First-principles data

Within PBE+D3(BJ), neutral In on the Ga site (next to 1 In and 3 S) in ordered In₀.₂₅Ga₀.₇₅Se₀.₅S₀.₅ [P3m1] (32-atom simulation cell) is found to have a mean outward relaxation of the nearest neighbours around the defect of 0.128 Å and a largest displacement of a host atom of 0.188 Å.
Within DFT-PBE, the bcc Fe (001) surface (15.6 Å thin film) is found to have an average nearest-neighbor distance of 2.445 Å, a film thickness t from the outermost nuclear positions of 14.17 Å and a minimum interatomic distance of 2.434 Å.
ordered Al₀.₇₅Ga₀.₂₅Sb [P-43m] was studied in DFT-PBE, where its max. Γ phonon freq. (computed cell) equals 319.2 cm^-1 and its mixing enthalpy with respect to F-43m AlSb and F-43m GaSb equals 2.577 meV atom⁻¹.
A (110) film of LaSe (about 8 Å thick, with Pb for the outermost La) was studied in DFT-r2SCAN, where its vacuum work function equals 3.57 eV.
Within DFT-PBEsol, ordered Al₀.₇₅In₀.₂₅P [P-43m] is found to have an arithmetic mean of the Voigt and Reuss shear moduli of 41.44 GPa, a Hill-averaged Young's modulus of 106.4 GPa, a mixing enthalpy with respect to F-43m AlP and F-43m InP of 8.097 meV atom⁻¹, a Poisson's ratio (Voigt–Reuss–Hill average) of 0.283, a Vickers hardness H_V from an empirical formula of 6.258 GPa and a polycrystalline longitudinal elastic wave velocity v_l of 6.680 km s⁻¹.
The neutral S vacancy in Bi₂O₂S [Fmmm] (25-atom host supercell, chemical potentials taken from the elemental phases) was studied in optB88-vdW (remark: doubtful: it includes the strain energy of another functional's geometry), where its formation enthalpy equals 3.16 eV.
Within DFT-r2SCAN, the (100) surface of Si2CGe [Pmn21] (8.5 Å film) is found to have a conduction band minimum below the vacuum level of 4.52 eV.
Within PET-MAD-S 1.6 (machine-learned potential), La₄N₃H₂F [P2/m] is found to have a volume per atom of 17.1 Å3/atom.
The neutral Ca vacancy in cubic Laves phase CaPd₂ (24-atom simulation cell) was studied in DFT-PBEsol, where its average DOS within approximately ±0.4 eV of the Fermi level equals 0.483 states/eV per atom.
the Al₂O₃ (100) surface [Pbcn] (10.6 Å thin film) was studied in DFT-HSE06, where its ionization potential equals 7.23 eV.
Within DFT-PBE, Ti₄CrWN₆ [C2/m] is found to have a volume per atom of 9.6 Å3/atom.
Within DFT-PBEsol, the ordered CuIn₀.₅Ga₀.₅O₂ (10-10) surface [P-3m1] (13.6 Å thin film) is found to have a conduction band minimum below the vacuum level of 4.67 eV.
Within DFT-PBEsol, the ordered Ge₀.₅Si₀.₅O₂ (001) surface [P2₁] (21.1 Å thin film) is found to have a conduction band minimum below the vacuum level of 5.42 eV.
ordered W₀.₅Mo₀.₅ [Cmmm] was studied in DFT-PBE, where its cell parameter a equals 3.170 Å, its b lattice parameter equals 4.492 Å, its cell length c equals 4.492 Å, its ρ_calc equals 14.52 g/cm3, its average nearest-neighbor distance equals 2.749 Å and its minimum interatomic distance equals 2.749 Å.
the ordered Ga₀.₆Al₀.₄P (11-20) surface [R3m] (3.9 Å thin film) was studied in DFT-PBE, where its average nearest-neighbor distance equals 2.304 Å, its film thickness t from the outermost nuclear positions equals 2.338 Å and its minimum interatomic distance equals 2.299 Å.
Within r²SCAN+SOC, the (11-20) surface of hcp Re [P63/mmc] (9.7 Å film) (remark: doubtful: it includes the strain energy of another functional's geometry) is found to have a surface energy per unit area of 3.26 J m⁻².